Calculated properties

## Hg3Mg2S4Se (space group R3m)
PBEsol results
cell volume per atom: 25.3 Å^3/atom

## Sn2SiGe3 (space group P3m1), -1% biaxial strain in the (0001) plane
LDA results
cell volume per atom: 24.5 Å^3/atom